Computed values

- Sc₃Si₄Bi₃ (space group P2/m, No. 10): PET-MAD, harmonic, on a structure that the potential relaxed and DFT didn't lowest optical phonon at Γ (negative if imaginary) by a learned potential -7 cm⁻¹, highest phonon at Γ without the LO shift by a learned potential 527 cm⁻¹, lowest phonon among the waves that double the cell (negative if imaginary) by a learned potential -7 cm⁻¹, top of the phonon spectrum by a learned potential 527 cm⁻¹
- Bi₂O₂(SO₄) (space group C2/c, No. 15): r²SCAN+rVV10 volume 12.9 Å³/atom
- BiPt₂O₄ (bismuth platinum oxide) (space group I4₁/a, No. 88): r2SCAN density 12.34 g/cm³, energy above competing phases -13 meV/atom, cohesive energy 4.44 eV/atom, states at Fermi level 0.31 per eV per atom
- GeSb (space group P3̄m1, No. 164): r²SCAN+rVV10 density 5.82 g/cm³, cohesive energy 3.33 eV/atom, states at Fermi level 0.131 per eV per atom
- A15 Nb₃Al (space group Pm3̄n, No. 223), (321) surface plane: PBEsol surface energy 2.38 J/m2
- Sr₂GeO₃ (space group P1, No. 1): r2SCAN volume 17.4 Å³/atom
- MgCdSe₂ (magnesium cadmium selenide) (space group Pna2₁, No. 33), light: 450, lifetime: 1, gap: HSE06, bands: semilocal: AMSET (on r²SCAN's bands) mobility of electrons in the cell 182.2 cm²/(V s), mobility of holes in the cell 10.7 cm²/(V s)
- ScTi₂O₅ (scandium titanium oxide) (space group Cc, No. 9): r²SCAN+U shear modulus 86 GPa, Young's modulus 224 GPa